First-principles data

| Crystal | System | Theory | Remark | Piezoelectric charge constant d31 [pm/V] | Piezoelectric charge constant d32 [pm/V] | Piezoelectric charge constant d15 [pm/V] | Piezoelectric charge constant d24 [pm/V] |
|---|---|---|---|---|---|---|---|
| polar o-Hf0.5Zr0.5O2 co-doped on the cation sublattice with Al (9.38%) and V (9.38%) | mechanically free, single Hf13Zr13Al3V3O64 SQS, monodomain, long axis as 1, polarization as 3, sign of P taken from the fluorite reference | PBEsol | not checked against measurements | -7.4 | -1.6 | -10.8 | 8.1 |